{"formula": "La6NiGe2S14", "sg": "P3", "xc": "r²SCAN shifted to the HSE06 gap", "refractive index perpendicular to the c axis at 589 nm": 2.62, "real part of the refractive index for E ∥ c at 589 nm": 2.59}
{"formula": "ordered RbYbSb0.5As0.5", "sg": "No. 99", "xc": "r²SCAN+rVV10", "nearest-neighbour Yb–As distance [Å]": 2.93, "nearest-neighbour Yb–Sb distance [Å]": 3.11, "nearest-neighbour Rb–Sb distance [Å]": 3.61, "nearest-neighbour Rb–As distance [Å]": 3.67}